First-principles data

Q: What does DFT (r2SCAN) give for La on Ti's site in a stack of monoclinic HfO2(010) between TiN(001) electrodes with 3.7 more O per nm² (in the electrode's outer plane at interface 1, at a site bonded to 5 N + 1 O, 9.4×10¹³ per cm²) (remark: one site in one model; not checked against measurements)?
A: The defect formation energy (DFE) at the electrode's EF, w.r.t. La(dhcp) and Ti(hcp) is 1.91 eV.